Relaxed structures from a DFT study of Ag at the Σ13 (510)[001] symmetric tilt grain boundary in bcc Mo

They can include metastable forms and reference structures, such as a clean host or a free molecule. Learned potentials proposed many of the starting structures, and made any amorphous part.

A bicrystal and its third vector (AgMo125), relaxed in r2SCAN:
126
Lattice="4.7262 8.0329 0.0013 -4.7262 8.0329 -0.0013 0.0072 0 26.4592" pbc="T T T"
Mo -3.149 6.822 -0.001
Mo 0.002 6.818 0
Mo 3.152 6.818 0.001
Mo -3.15 9.97 -0.001
Mo 0.002 9.97 0
Mo 3.151 9.97 0
Mo 0.001 3.775 1.272
Mo -1.574 11.808 1.272
Mo 1.577 11.809 1.272
Mo 0.002 0.574 1.607
Mo -1.575 8.607 1.607
Mo 1.577 8.609 1.608
Mo -1.574 5.627 2.196
Mo 1.577 5.626 2.197
Mo 0.001 13.659 2.197
Mo -3.149 10.489 2.977
Mo 0.002 10.491 2.982
Mo 3.152 10.491 2.982
Mo -3.15 7.409 3.461
Mo 0.001 7.41 3.461
Mo 3.152 7.41 3.463
Mo 0.001 4.347 4.178
Mo -1.574 12.38 4.178
Mo 1.577 12.379 4.178
Mo 0 1.224 4.741
Mo -1.573 9.256 4.741
Mo 1.577 9.258 4.745
Mo -1.574 6.181 5.335
Mo 1.577 6.183 5.337
Mo 0.001 14.214 5.336
Mo -1.575 3.088 5.996
Mo 1.577 3.088 5.989
Mo 0.002 11.121 5.997
Mo -3.149 8.033 6.603
Mo 0.002 8.031 6.601
Mo 3.152 8.031 6.601
Mo 0.002 4.949 7.215
Mo -1.575 12.982 7.214
Mo 1.577 12.982 7.214
Mo 0 1.853 7.853
Mo -1.572 9.886 7.853
Mo 1.577 9.886 7.872
Mo -1.572 6.805 8.455
Mo 1.577 6.809 8.469
Mo 0 14.838 8.457
Mo -1.578 3.694 9.033
Mo 1.577 3.686 9.021
Mo 0.006 11.728 9.034
Mo -3.149 8.641 9.721
Mo 0.006 8.659 9.737
Mo 3.149 8.659 9.737
Mo -3.15 5.57 10.238
Mo 0.004 5.574 10.24
Mo 3.148 5.574 10.241
Mo -0.012 2.407 10.944
Mo -1.565 10.442 10.943
Mo 1.575 10.437 11.017
Mo -1.552 7.463 11.587
Mo 1.579 7.469 11.63
Mo -0.015 15.497 11.59
Mo 1.571 4.275 11.945
Mo -1.578 4.25 11.96
Mo -0.003 12.283 11.961
Mo -3.143 6.146 13.229
Mo -0.001 6.09 13.23
Mo 3.168 6.09 13.231
Mo -0.029 9.237 13.228
Mo 3.196 9.237 13.232
Ag -3.142 9.479 13.229
Mo -1.556 4.25 14.498
Mo 1.596 4.276 14.515
Mo 0.019 12.283 14.498
Mo 1.588 7.47 14.83
Mo -1.544 7.464 14.869
Mo -0.007 15.496 14.872
Mo 1.592 10.438 15.443
Mo 0.006 2.409 15.517
Mo -1.547 10.44 15.516
Mo -3.135 5.57 16.219
Mo 0.019 5.574 16.22
Mo 3.163 5.574 16.222
Mo -3.137 8.642 16.736
Mo 0.018 8.659 16.722
Mo 3.161 8.659 16.722
Mo -1.565 3.695 17.424
Mo 1.59 3.687 17.438
Mo 0.019 11.727 17.425
Mo -1.559 6.805 18.001
Mo 1.59 6.809 17.991
Mo 0.013 14.838 18.003
Mo 0.013 1.853 18.607
Mo -1.559 9.886 18.607
Mo 1.59 9.886 18.588
Mo 0.016 4.949 19.245
Mo -1.561 12.982 19.245
Mo 1.59 12.982 19.246
Mo -3.136 8.033 19.854
Mo 0.015 8.032 19.859
Mo 3.165 8.032 19.859
Mo -1.561 3.088 20.461
Mo 1.59 3.088 20.471
Mo 0.016 11.121 20.462
Mo -1.56 6.181 21.122
Mo 1.59 6.183 21.123
Mo 0.014 14.214 21.124
Mo 0.014 1.224 21.719
Mo -1.559 9.257 21.719
Mo 1.59 9.258 21.714
Mo 0.014 4.347 22.281
Mo -1.561 12.38 22.281
Mo 1.59 12.379 22.282
Mo -3.136 7.409 22.996
Mo 0.016 7.41 22.998
Mo 3.166 7.41 23
Mo -3.136 10.489 23.48
Mo 0.015 10.491 23.478
Mo 3.165 10.491 23.478
Mo -1.56 5.627 24.261
Mo 1.591 5.626 24.263
Mo 0.015 13.66 24.263
Mo 0.016 0.575 24.852
Mo -1.56 8.607 24.852
Mo 1.591 8.609 24.851
Mo 0.015 3.775 25.188
Mo -1.56 11.808 25.188
Mo 1.59 11.809 25.188
